First-principles data

We ran r2SCAN ΔSCF on the (Be_Ga–O_N) defect complex in GaN (gallium(III) nitride) (charge 0, atom: O with 3 Ga at 1.95 Å and 1 Be at 2.34 Å, part of the defect) (remark: such values missed their lab check) and found that its O 1s core-level binding energy shift relative to substitutional O on the N site in charge state +1 is -0.95 eV, its initial-state contribution to the O 1s core-level shift relative to substitutional O on the N site in charge state +1 is -1.07 eV and its core-hole screening contribution to the O 1s binding-energy shift with respect to substitutional O_N with charge +1 is 0.12 eV. We ran ωB97M-V//ωB97X-D3(BJ) on the gas-phase dissociation BMe2Ph⁻ → BMePh + CH3⁻ (remark: not checked against measurements; more diffuse functions might bind the anion more) and found that its dissociation energy at 0 K is 4.48 eV.